Simulation summary

## Nb3GaN [Cmcm], (132) surface
DFT-r2SCAN results
surface formation energy: 2.32 J m⁻²

## tetragonal Ag3AsSe4(103) [I-42m, No. 121]
DFT-r2SCAN results
remark: perhaps lowered by a distortion
surface formation energy: 0.25 J m⁻²

## ScZn8Si7Sb16 [I-4], (101) surface
DFT-r2SCAN results
surface formation energy: 0.59 J m⁻²

## tetragonal CsPb2I5(111) [I4/mcm, No. 140]
r2SCAN+rVV10 results
surface formation energy: 0.26 J m⁻²

## monoclinic potassium molybdate(VI) (K2MoO4) [C2/m, No. 12], (20-1) slab
DFT-r2SCAN results
surface formation energy: 0.25 J m⁻²

## rhombohedral LiTaTeO6(10-11) [R3, No. 146]
DFT-r2SCAN results
remark: may be polar
surface formation energy: 1.59 J m⁻²

## LaFeTeO6 [P-31c], (10-10) surface
DFT-r2SCAN results
surface formation energy: 1.08 J m⁻²

## hexagonal LuBeGe(10-12) [P-6m2, No. 187]
r2SCAN+rVV10 results
surface formation energy: 2.04 J m⁻²